DFT results

DD-PBE0 on HSE06 geometries predicts that interstitial Fe in α-quartz SiO2 [P3221] (charge +2, spin 2, about C1 symmetry, nucleus: O with 2 Si at 1.66 to 1.67 Å and 1 Fe at 2.25 Å, 2.25 Å from the atom with the most spin) (remark: the sign means little, as η is near 1) has an eQV_zz/h at the ¹⁷O nucleus of -4.74 MHz. r2SCAN+rVV10 gives the reaction NH3(g) + CH3* → NH2* + CH4(g) (exchange with a surface group; the molecule's H atom bonds to the surface group's C atom, and the rest of the molecule stays on the surface) at a surface Ga atom on (0001)-oriented GaN with an otherwise H-terminated surface and one In in place of the nearest top atom of the same kind that is not bound to the reacting site (75% H coverage of the top-layer atoms, H bonded to a neighbouring Ga, lateral cell area 1.05 nm²) (remark: not checked against measurements) a binding energy before reaction (negative if bound) of -1.95 eV, a reaction energy ΔE, separated reactants → separated products of -0.79 eV and a reaction energy from separated reactants to adsorbed products, before desorption of -0.68 eV. B3LYP-D4/C-PCM gives the second transition state for H3PO4-assisted hydrolysis of the Si–N bond in the silicon nitride cluster model Si(NH2)2(OH)-N(SiH3)2 in aqueous solution (3 further explicit waters, etchant at 1 mol/L, associative path; at this point: H transfer) a Si–N_LG distance (LG: leaving group) of 1.747 Å and an abs(ν_imag) of 180 cm-1. binary-encounter-Bethe (BEB) theory on Hartree-Fock orbitals with an ωB97M-V threshold predicts that gaseous TaF5(PH3) (name: pentafluoro(phosphine)tantalum) (remark: not checked against measurements; Hartree-Fock's electronic state may differ from DFT's) has a Maxwellian-averaged ionization rate coefficient at an electron temperature of 2 eV of 4.6e-17 m³/s, a Maxwellian-averaged ionization rate coefficient at an electron temperature of 3 eV of 6.1e-16 m³/s, a Maxwellian-averaged ionization rate coefficient at an electron temperature of 5 eV of 6.4e-15 m³/s and a Maxwellian-averaged ionization rate coefficient at an electron temperature of 10 eV of 5e-14 m³/s. HSE06 on r2SCAN+rVV10 geometries gives cubic rocksalt (B1) AlN with 8.33% chromium substitution on the cation sublattice (cell and ions relaxed to zero stress, single Al44Cr4N48 SQS cell) (remark: not checked against measurements; an electronic state is unsure) a valence band edge relative to the wurtzite VBM, with levels aligned at the anions of -0.89 eV and a CBM offset from the wurtzite phase with alignment at the anions of 0.77 eV. ωB97M-V//PBE0-D3(BJ) gives the gas-phase reaction Cu(NMe2) → CuH + MeN=CH2 (remark: not checked against measurements) an enthalpy of activation at 298 K (one step) of 135.0 kJ/mol, a ΔG‡ (298 K, 1 bar), one step of 134 kJ/mol, a ΔG‡ (500 K, 1 bar), one step of 134 kJ/mol and a ΔG‡ (700 K, 1 bar), one step of 134 kJ/mol. scalar-relativistic r2SCAN predicts that an isolated neutral Nb–Hf atom pair (lowest-energy electronic solution found, interaction potential in units of the bare nucleus–nucleus Coulomb energy) (remark: not checked against measurements; lacks spin-orbit coupling, which matters here) has a screening function at an interatomic distance of 1.1 Å of 0.00334, a screening function at an interatomic distance of 1.2 Å of 0.00224, a screening function at an interatomic distance of 1.3 Å of 0.00147, a screening function at an interatomic distance of 1.4 Å of 0.000929, a screening function at an interatomic distance of 1.5 Å of 0.000556 and a screening function at an interatomic distance of 1.6 Å of 0.000305. r2SCAN+rVV10 predicts that one In atom on free-standing monolayer h-BN with a single B vacancy whose 3 rim atoms are replaced by O (remark: this method missed its lab check) has an E_bind at the most favourable binding site, free-atom reference, positive when bound of 0.49 eV, a ΔETS for atom permeation, referenced to the gas-phase atom of 4.36 eV, a relative energy of the deepest site (zero: In atom in its bulk) of 2.15 eV, a relative energy of the pass-through transition state (zero: In atom in its bulk) of 7.01 eV, an energy relative to an adatom on the pristine sheet at its deepest site of -0.17 eV and a relative energy of the pass-through transition state (zero: adatom on pristine sheet) of 4.68 eV. ωB97M-V//ωB97X-D3(BJ) gives gaseous RhF(CO)3 (name: tricarbonylfluororhodium) an energy change of the cation on relaxation from the neutral geometry of -0.29 eV and an E(anion, optimized) − E(anion, neutral geometry) of -0.27 eV. r2SCAN with a full core hole gives an O atom (neighbours In at 2.07 Å (which has 5 O), In at 2.10 Å (6 O), In at 2.13 Å (6 O); 2.88 Å from the defect) at an O vacancy (charge 0; the missing O was bonded to 3 In; nearest metals In at 1.9 Å, In at 2.0 Å, In at 2.3 Å, In at 3.5 Å and In at 3.8 Å) in amorphous 10:1:1 indium-gallium-zinc oxide (spectrum broadened by 1 eV, photon energies calibrated using the experimental ZnO peak) (remark: not checked against measurements; a learned potential made the glass; it may ionize in a larger cell) a cross section at the 1st of 2 maxima in the O K-edge NEXAFS spectrum of 0.75 Mb and a σ_peak (O K-edge, 2nd of 2 peaks) of 0.93 Mb. PBEsol on r2SCAN+rVV10 geometries gives a free-standing Hf0.5Zr0.5O2 slab (parent phase: monoclinic P21/c, orientation: (-101), cation layers: 8) (Hf and Zr on alternating planes, each surface covered with 5 H2O per 35 Å² cell) (remark: not checked against measurements; some molecules are loosely bound and turn easily; sensitive to the arrangement of H) an abs. face-to-face vacuum-level offset of 0.00 eV. ωB97M-V//ωB97X-D3(BJ) predicts that electron-impact dissociative attachment of TaH2F gas forming TaH2 and F⁻ (remark: not checked against measurements; a ground state's spin is unsure) has a thermochemical onset at 0 K of 3.56 eV. r2SCAN+rVV10 gives polar o-HfO2 (Pca2_1) with a cation sublattice that is 12.5% Mo and 6.25% vacant, the vacancies compensating the Mo (0 GPa, Hf26Mo4O64 quasirandom supercell, single configuration, single domain, 1-axis on the long axis, 3-axis on the polarization vector as defined from cubic fluorite) (remark: not checked against measurements; functionals disagree widely) a d33,f with in-plane substrate clamping, along c of -5.92 pm/V. r2SCAN + a Boltzmann size-effect model predicts that Rh3Nb [P6_3/mmc, no. 194] (monocrystalline with (10-11) top facet, current flow along [-12-10], zero surface specularity) (remark: not checked against measurements; its bulk resistivity comes from a calculation that missed its lab check) has a resistivity at 295 K for a film thickness of 5 nm of 20.6 μΩ cm, a resistivity at 295 K for a film thickness of 10 nm of 16.0 μΩ cm and a resistivity at 295 K for a film thickness of 20 nm of 13.5 μΩ cm. r2SCAN molecular dynamics predicts that a recoiling Al atom in Al2O3 (corundum structure, bonded to 6 O, 190-atom cell at 0 K, kicked about 3° off [11-20], 29° from pointing at a bonded neighbour, on a line that passes 0.2 Å from the Al atom 4.8 Å ahead, one trajectory after a recoil of 42.8 eV) has a ΔE_pot at 3.22 fs (relative to the pristine crystal) of 4.76 eV, a ΔE_pot at 5.19 fs (relative to the pristine crystal) of 11.92 eV, a ΔE_pot at 7.32 fs (relative to the pristine crystal) of 13.55 eV, a ΔE_pot at 10.71 fs (relative to the pristine crystal) of 14.24 eV, a ΔE_pot at 16.81 fs (relative to the pristine crystal) of 21.24 eV and a ΔE_pot at 24.56 fs (relative to the pristine crystal) of 21.90 eV. PBE0-D3(BJ)//ωB97X-D3(BJ) predicts that the In(NH2) + Cl channel of gas-phase InCl(NH2) dissociation (remark: not checked against measurements) has a bond dissociation energy at 0 K of 2.34 eV.